Simulation summary

According to HISS, Li2ReBr6 [No. 162] (remark: not the ground state; doubtful) has an effective mass of electrons of 2.41 m₀.

At the HSE06+D3(BJ) level, a sheet of Re2SSeTe2 [P-1] (3 layers) shows an effective mass of electrons of 1.53 m₀.

According to HSE06+D3, a sheet of TiP2S6 [R3] (1 layer) has an effective mass of electrons of 3.19 m₀.

According to r2SCAN+D3(BJ), Hf2TiPtS8 [No. 10] (remark: doubtful) has an effective mass of electrons of 0.72 m₀.

According to mTASK, an isolated sheet of ZrSn2S6 [No. 162] (2 layers thick) has an effective mass of electrons of 0.42 m₀.

According to r2SCAN+rVV10, Y4Hf2ZrO12 [No. 1] (remark: doubtful) has an effective mass of electrons of 1.90 m₀.

At the TPSS level, Mg2NbN3 [No. 15] shows an effective mass of electrons of 0.61 m₀.

At the DFT-HSE06 level, Al6As5N [P31m] shows an effective mass of electrons of 0.16 m₀.

At the DFT-r2SCAN level, YScAl2O6 [No. 31] (remark: doubtful) shows an effective mass of electrons of 5.77 m₀.

According to DFT (LDA), BeSiSb2 [I-42d] has an effective mass of electrons of 0.30 m₀.

According to DFT-r2SCAN, AcLaTl2Te2Se2 [No. 10] has an effective mass of electrons of 0.94 m₀.

At the MS1 level, an isolated sheet of GeGaSbSe [No. 156] (1L nanosheet) shows an effective mass of electrons of 0.17 m₀.

At the DFT-r2SCAN level, SrMg5P4 [No. 164] shows an effective mass of electrons of 0.47 m₀.

According to DFT (LDA), BaSr3Bi2S [No. 107] has an effective mass of electrons of 0.22 m₀.

At the DFT-r2SCAN level, perovskite CsCaH3 shows an effective mass of electrons of 0.47 m₀.

According to r2SCAN+D3(BJ), CaGaAsO [P63mc] (remark: doubtful) has an effective mass of electrons of 0.29 m₀.

According to DFT-r2SCAN, Li4Tl2Al2Se3S5 [No. 1] has an effective mass of electrons of 0.40 m₀.

At the AM05 level, Cs2H2SSe [P-1] shows an effective mass of electrons of 0.37 m₀.

At the r2SCAN-L level, CsGaCl3 [P-1] shows an effective mass of electrons of 1.03 m₀.

According to HSEsol, GaAlS3 [No. 36] has an effective mass of electrons of 0.43 m₀.

At the TM level, Sc2Se2Te [Immm] shows an effective mass of electrons of 0.58 m₀.

According to DFT-r2SCAN, TlInTiF6 [No. 8] (remark: doubtful) has an effective mass of electrons of 5.14 m₀.

According to DFT-PBEsol, RaBiO2I [Cmcm] has an effective mass of electrons of 0.52 m₀.

According to revTPSS, Nb2Co2SiGe [P-4m2] has an effective mass of electrons of 0.24 m₀.

According to DFT-r2SCAN, NaBaSrO6At [F-43m] has an effective mass of electrons of 0.47 m₀.

According to HSE06+D3, a sheet of AlGeTe3 [P-31m] (1 layer) (remark: doubtful) has an effective mass of electrons of 0.30 m₀.

According to DFT-HSE06, Cd3HgBeSTe4 [No. 6] has an effective mass of electrons of 0.12 m₀.

According to DFT-r2SCAN, Rb2TeCl4I2 [No. 87] has an effective mass of electrons of 0.66 m₀.

According to DFT-HSE06, Tl2HgSiTe4 [No. 121] has an effective mass of electrons of 0.16 m₀.

According to HSE12, Zr2Sn2S7Se [No. 6] has an effective mass of electrons of 0.41 m₀.

At the DFT-PBEsol level, RhTaO4 [No. 13] shows an effective mass of electrons of 0.66 m₀.

According to DFT-HSE06, a sheet of SrPb2O2Cl2 [C2/m] (1 layer) has an effective mass of electrons of 0.49 m₀.